| Crystal | Space group | Theory | Lightness in the CIE L*a*b* color space | CIELAB red-green coordinate a* | Color parameter b* | Chroma in the CIE L*a*b* colour space |
|---|---|---|---|---|---|---|
| NaAgCl5 | C2/c | r2SCAN+rVV10 | 48 | -6 | 19 | 20 |